Compound  Symmetry  Theory  Formation energy [eV/atom]
CoAuCu₄Sn₆  #12  DFT (PBEsol)  -0.10
ZrNbNO3  P21  DFT (PBEsol)  -2.64
Na₄InRh₃Se₈  #166  PET-OMat-S (machine-learned potential)  -0.70
Ru₆Ta₅MoNi₄  #42  MACE-MPA-0 (machine-learned potential)  -0.07